DFT results

At the PBE level, SnGe3Se4 in #6 (uniaxial [010] strain of +0.75%) shows a calculated smallest valence-to-conduction band gap at the same k-point of 0.772 eV. At the GW (G0W0@PBEsol) level, MgY2S4 in #187 (with the lattice vectors of MgY2Se4) shows a calculated smallest valence-to-conduction band gap at the same k-point of 3.423 eV.